Simulation summary

RPBE predicts that NbZrSi2O8 (I-4m2) (remark: doubtful: it includes the strain energy of another functional's geometry) has an energy of formation of -2.55 eV per atom.

PET-OMat-S (machine-learned potential) gives trigonal GeN2Zn (P3m1, no. 156) an energy of formation of -0.06 eV per atom.

PET-MAD-S 1.6 (machine-learned potential) gives Ga2YB3N6 (P3m1) an energy of formation of -0.50 eV per atom.

DFT-PBEsol predicts that cubic AlLaO3 (Pm-3m, no. 221) (remark: doubtful: it includes the strain energy of another functional's geometry) has an energy of formation of -3.41 eV per atom. As measured, La2Al2O6 (R-3c) has a formation enthalpy of -3588 kJ/mol (298 K).

SevenNet-0+D3(BJ) (machine-learned potential) gives monoclinic HfO2 an energy of formation of -3.67 eV per atom. Experimentally, HfO2 (P21/c) has a formation enthalpy of -3.845 eV/atom (monoclinic, 298 K).

PET-OMAD-S (machine-learned potential) predicts that an ultrathin sheet of NbS6VW has an energy of formation of -1.00 eV per atom.

SevenNet-0 (machine-learned potential) gives rhombohedral CoRuSi2V2 (R-3m, no. 166) an energy of formation of -0.24 eV per atom.

PET-OMAD-S (machine-learned potential) gives trigonal BiGa3GeTe7 (P3m1, no. 156) (remark: doubtful: it includes the strain energy of another functional's geometry) an energy of formation of -0.16 eV per atom.

DFT-PBE predicts that PbSi3C3Sn (R3m) (remark: doubtful: it includes the strain energy of another functional's geometry) has an energy of formation of 0.01 eV per atom.

DFT-PBE predicts that monoclinic Al2Bi2Li3 (C2/m, no. 12) has an energy of formation of -0.20 eV per atom.

DFT (r2SCAN) gives tetragonal GeIrLa (I41md, no. 109) an energy of formation of -0.96 eV per atom.

DFT-PBE gives trigonal Cu2InO4Sc (P-3m1, no. 164) an energy of formation of -1.76 eV per atom.

DFT (r2SCAN) predicts that monoclinic HfO4W (P21, no. 4) has an energy of formation of -2.78 eV per atom.

DFT-PBE gives cubic AlCoMnTa (F-43m, no. 216) an energy of formation of -0.40 eV per atom.

DFT-PBEsol gives Au3In4Sn2 (P-3m1) an energy of formation of -0.22 eV per atom.

DFT-PBE gives rhombohedral AlGa2LuO6 (R3, no. 146) an energy of formation of -2.47 eV per atom.